Calculated properties

We ran r2SCAN on BaMgTaN3 (#63) (remark: elastically unstable) and found that its stiffness matrix element C11 is 328 GPa, its stiffness matrix element C12 is 51.7 GPa, its stiffness matrix element C13 is 36.1 GPa, its stiffness matrix element C22 is 217 GPa, its stiffness matrix element C23 is 64.9 GPa and its stiffness matrix element C33 is 370 GPa.
We ran r²SCAN+U on alpha-CoSO4 and found that its stiffness matrix element C44 is 49.9 GPa, its stiffness matrix element C55 is 39.2 GPa and its stiffness matrix element C66 is 37.2 GPa.
We ran r2SCAN on CaMg2Zn (#63) and found that its stiffness matrix element C11 is 45.4 GPa, its stiffness matrix element C12 is 32.7 GPa, its stiffness matrix element C13 is 35.3 GPa, its stiffness matrix element C22 is 61.0 GPa, its stiffness matrix element C23 is 15.4 GPa and its stiffness matrix element C33 is 66.7 GPa.
When Hf4InN (#10) is calculated with r2SCAN, the stiffness matrix element C11 is 233 GPa, the stiffness matrix element C12 is 87.5 GPa, the stiffness matrix element C13 is 80.5 GPa, the stiffness matrix element C22 is 250 GPa, the stiffness matrix element C23 is 81.8 GPa and the stiffness matrix element C33 is 251 GPa.
When PrNiGe2 (#63) is calculated with r2SCAN, the stiffness matrix element C11 is 154 GPa, the stiffness matrix element C12 is 73.1 GPa, the stiffness matrix element C13 is 64.6 GPa, the stiffness matrix element C22 is 175 GPa, the stiffness matrix element C23 is 84.5 GPa and the stiffness matrix element C33 is 171 GPa.
We ran r2SCAN on Ti6AgBi (#38) and found that its stiffness matrix element C11 is 192 GPa, its stiffness matrix element C12 is 77.5 GPa, its stiffness matrix element C13 is 65.8 GPa, its stiffness matrix element C22 is 150 GPa, its stiffness matrix element C23 is 86.1 GPa and its stiffness matrix element C33 is 159 GPa.
When Ca3YSe4 (Cmmm) is calculated with r²SCAN+rVV10, the stiffness matrix element C11 is 111 GPa, the stiffness matrix element C12 is 18.8 GPa, the stiffness matrix element C13 is 53.8 GPa, the stiffness matrix element C22 is 147 GPa, the stiffness matrix element C23 is 18.4 GPa and the stiffness matrix element C33 is 112 GPa.
We ran r2SCAN on Y2Mg2Pd3 (#12) and found that its stiffness matrix element C44 is 38.5 GPa, its stiffness matrix element C55 is 29.7 GPa, its stiffness matrix element C66 is 35.5 GPa, its stiffness matrix element C15 is -11.1 GPa, its stiffness matrix element C25 is 5.6 GPa and its stiffness matrix element C35 is 4.9 GPa.
We ran r2SCAN on CuAgAu (#12) and found that its stiffness matrix element C44 is 41.1 GPa, its stiffness matrix element C55 is 42.1 GPa, its stiffness matrix element C66 is 31.2 GPa, its stiffness matrix element C15 is -10.1 GPa, its stiffness matrix element C25 is -6.8 GPa and its stiffness matrix element C35 is 22.5 GPa.
We ran r2SCAN on ordered inverse spinel MgGa2O4 (#91) and found that its stiffness matrix element C11 is 350 GPa, its stiffness matrix element C12 is 91.6 GPa, its stiffness matrix element C13 is 151 GPa, its stiffness matrix element C33 is 290 GPa, its stiffness matrix element C44 is 130 GPa and its stiffness matrix element C66 is 70.1 GPa.
We ran r2SCAN on RhAsP (#14) and found that its stiffness matrix element C46 is -25.9 GPa.
We ran r²SCAN+rVV10 on SnSb6Te10 (#166) and found that its stiffness matrix element C11 is 78.0 GPa, its stiffness matrix element C12 is 19.5 GPa, its stiffness matrix element C13 is 20.4 GPa, its stiffness matrix element C33 is 36.4 GPa, its stiffness matrix element C44 is 23.6 GPa and its stiffness matrix element C14 is -12.0 GPa.
When LiSrBO3 (#14) is calculated with r2SCAN, the stiffness matrix element C44 is 52.2 GPa, the stiffness matrix element C55 is 32.3 GPa, the stiffness matrix element C66 is 38.4 GPa, the stiffness matrix element C15 is 14.9 GPa, the stiffness matrix element C25 is -5.5 GPa and the stiffness matrix element C35 is 31.6 GPa.
When C9H19NO7 (#1) is calculated with r²SCAN+rVV10, the stiffness matrix element C44 is 8.6 GPa, the stiffness matrix element C55 is 8.9 GPa, the stiffness matrix element C66 is 10.8 GPa, the stiffness matrix element C14 is -2.4 GPa, the stiffness matrix element C15 is -3.2 GPa and the stiffness matrix element C16 is 2.3 GPa.
When Cu2GeSe2S (#44) is calculated with r2SCAN, the stiffness matrix element C44 is 44.0 GPa, the stiffness matrix element C55 is 43.1 GPa and the stiffness matrix element C66 is 20.8 GPa.
When K2(HCO3)F·H2O (#11) is calculated with r2SCAN, the stiffness matrix element C11 is 58.0 GPa, the stiffness matrix element C12 is 19.7 GPa, the stiffness matrix element C13 is 23.9 GPa, the stiffness matrix element C22 is 38.2 GPa, the stiffness matrix element C23 is 13.5 GPa and the stiffness matrix element C33 is 55.6 GPa.
We ran r2SCAN on Yb2Ge2O7 pyrochlore and found that its stiffness matrix element C11 is 406 GPa, its stiffness matrix element C12 is 128 GPa and its stiffness matrix element C44 is 121 GPa.
We ran r²SCAN+rVV10 on Bi4(P2Se6)3 (#2) and found that its stiffness matrix element C24 is -1.2 GPa, its stiffness matrix element C25 is -1.2 GPa, its stiffness matrix element C26 is 0.0 GPa, its stiffness matrix element C34 is 1.4 GPa, its stiffness matrix element C35 is -0.6 GPa and its stiffness matrix element C36 is 0.2 GPa.
We ran r2SCAN on Na2Ba2B10O17(OH)2 (#5) and found that its stiffness matrix element C46 is -3.6 GPa.
We ran r2SCAN on RhPt3Ge4 (Pm) and found that its stiffness matrix element C44 is 84.3 GPa, its stiffness matrix element C55 is 91.1 GPa, its stiffness matrix element C66 is 73.4 GPa, its stiffness matrix element C15 is 0.7 GPa, its stiffness matrix element C25 is -1.2 GPa and its stiffness matrix element C35 is 0.7 GPa.
When Na2MoO2F4 (#14) is calculated with r2SCAN, the stiffness matrix element C11 is 47.9 GPa, the stiffness matrix element C12 is 23.8 GPa, the stiffness matrix element C13 is 9.3 GPa, the stiffness matrix element C22 is 55.2 GPa, the stiffness matrix element C23 is 11.8 GPa and the stiffness matrix element C33 is 54.6 GPa.
We ran r²SCAN+rVV10 on Pd3In2Bi2 (#166) and found that its stiffness matrix element C11 is 132 GPa, its stiffness matrix element C12 is 77.9 GPa, its stiffness matrix element C13 is 45.7 GPa, its stiffness matrix element C33 is 52.4 GPa, its stiffness matrix element C44 is 18.8 GPa and its stiffness matrix element C14 is -0.2 GPa.
When C10H20Cl2CuN4O10 (#2) is calculated with r²SCAN+rVV10, the stiffness matrix element C45 is -1.6 GPa, the stiffness matrix element C46 is 0.5 GPa and the stiffness matrix element C56 is -1.4 GPa.
When Ba3Sb4 (#43) is calculated with r²SCAN+rVV10, the stiffness matrix element C44 is 13.7 GPa, the stiffness matrix element C55 is 12.0 GPa and the stiffness matrix element C66 is 20.8 GPa.